DFT results

Q: What does PET-OMat-S (machine-learned potential) give for the (1 1 0) surface of NiCoSe4 (space group P2/m, no. 10) (5.8 Å thin film)?
A: The E_surf is 0.3 J/m².

Task: estimate the MACE-MPA-0 (machine-learned potential) result for the (1 1 0) surface of CrTiH (space group Amm2, no. 38) (8.7 Å thin film).
Answer: E_surf 1.8 J/m²

Q: What does r²SCAN give for the (10-10) surface of In4Li5 (space group P-3m1, no. 164) (8.2 Å thin film) (remark: doubtful: it includes the strain energy of another functional's geometry)?
A: The E_surf is 0.6 J/m².

Task: estimate the PBE result for the (11-20) surface of In3PAs2 (space group P3m1, no. 156) (4.3 Å thin film) (remark: doubtful: it includes the strain energy of another functional's geometry).
Answer: E_surf 0.4 J/m²